1. amorphous In-Zn mixed oxide with a molar In-to-Zn ratio of 2:1, O atom (bonded to 4 Zn at 1.91 to 2.01 Å), defect-free, quenched sample 8: LAK on r²SCAN geometries (remark: such values missed their lab check; a learned potential made the glass) oxygen-17 quadrupolar coupling C_Q 2.31 MHz